First-principles data

crystal, symmetry, experiment, theory, result
GePt35S36, "Pmm2, #25", -, r2SCANh, calculated band gap 1.0 eV
Ga2Hg3S6, "P21, #4", -, r2SCAN, binding energy of a hydrogen-like donor 14.2 meV; orbital radius of a hydrogen-like donor 34.9 Å; static permittivity that screens a point charge 14.6
CdLa2O2Se2, "P42/nmc, #137", "band gap = 3.3 eV (tetragonal, approximate)", HSE06, calculated band gap 3.0 eV
CdGaAlSe4, I-4, -, r2SCAN+rVV10, calculated band gap 2.2 eV
O48Si23Sn, "C2/m, #12", -, r2SCAN0, calculated band gap 8.9 eV
InAsO4, C2/m, -, "r2SCAN+rVV10, averaged at 300 K", mean hole mass 4.15 mₑ
Be4GeN8Si3, "P1, #1", -, r2SCAN, "electrons' distance to the next band at their edge 0.36 eV; holes' least distance to the next band, among the states near their edge 0.01 eV; hole mass in the lightest direction 1.13 mₑ; hole mass in the heaviest direction 2.56 mₑ; distance from the holes' edge to the other spin's 0.00 eV; holes' distance to the next band at their edge 0.05 eV"
Bi12Ga11MnO48, "Cmmm, #65", -, HSE06, density 8.10 g/cm³; energy above competing phases 130 meV/atom